Calculated properties

Within DFT-r2SCAN, hexagonal NaAg3Bi2O6 (space group P6322) is found to have a total magnetic moment per atom of 0.0 μB per atom. cubic Cs2AgMoCl6 (space group Fm-3m) was studied in r²SCAN+U+rVV10, where its calculated Eg (direct) equals 2.76 eV. MnCrO3 (space group P-1) was studied in r²SCAN+rVV10, where its largest site-resolved magnetic moment equals 3.19 Bohr magnetons and its net magnetization equals 0.00 T. Within a learned potential, on a structure that the potential relaxed and DFT didn't, tetragonal CuAlF6 (space group P42nm) is found to have a volume of the MLFF-optimized structure without DFT optimization of 10.48 Å3/atom, an energy of formation ΔEf from a machine-learned interatomic potential at the geometry optimized with that potential rather than DFT of -2.589 eV/atom and a MLP-predicted formation energy with respect to competing phases for a structure relaxed by the MLP only, without DFT of 58 meV atom⁻¹.